Calculated properties

AlBP2 (space group Cm) by DFT (r2SCAN) → ρ 2.616 g/cm³, average nearest-neighbour interatomic distance 2.094 Å, lattice constant a 12.96 Å, lattice parameter b 3.488 Å, c lattice constant 6.239 Å, β (conventional cell) 116.2 deg
IrZn2 (space group P-62m, No. 189) by DFT (PBEsol) → ρ 12.75 g/cm³, average nearest-neighbour interatomic distance 2.576 Å, lattice constant a 7.166 Å, c lattice constant 2.837 Å, average distance from the Zn site to its first coordination shell 2.743 Å
In2C3N6 (space group R32, No. 155) by DFT (r2SCAN) → ρ 3.669 g/cm³, average nearest-neighbour interatomic distance 1.403 Å, lattice constant a 6.107 Å, c lattice constant 14.70 Å, average distance d_avg from In to the 6 nearest atoms 2.254 Å
TiGaO3 (space group R-3, No. 148) by DFT (r2SCAN) → ρ 5.428 g/cm³, average nearest-neighbour interatomic distance 1.936 Å, lattice constant a 5.016 Å, c lattice constant 13.95 Å, average Ga-site bond length (6 nearest neighbors) 2.002 Å